First-principles data

We ran r²SCAN on tetragonal perovskite TiBaO3 (remark: doubtful) and found that its minimum distance from Ti to any other atom is 1.821 Å.